We ran DFT (PBEsol) on a neutral missing Ag atom (v$_{Ag}$) (next to 5 Ag, 1 Ru and 8 Sc) in Sc$_4$RuAg$_3$ in P4/mmm (periodic cell with 32 atoms) and found that its DOS within ~0.4 eV of E$_F$ is 0.846 states/eV per atom.